First-principles data

r2SCAN+rVV10 run on LuAcSe3 [Pnma] finished: E_f = -2.3 eV atom⁻¹
DFT-r2SCAN run on Hf2GeAs [P6_3/mmc] finished: E_f = -0.9 eV atom⁻¹
DFT-r2SCAN run on Hf3Sb2N2 [R-3m] finished: E_f = -1.2 eV atom⁻¹
DFT-r2SCAN run on Zn6Ga2O9 [P-31m] finished: E_f = -1.6 eV atom⁻¹
HSEsol run on ordered MgTe0.5Se0.5 [R3m] finished: E_f = -1.2 eV atom⁻¹
r2SCAN+U run on CuIn11W12O48 [Cm] finished: E_f = -2.0 eV atom⁻¹
DFT-PBEsol run on Al5GeP4 [I-4] finished: E_f = -0.3 eV atom⁻¹
DFT-r2SCAN run on Os2HfSi [Fm-3m] finished: E_f = -0.5 eV atom⁻¹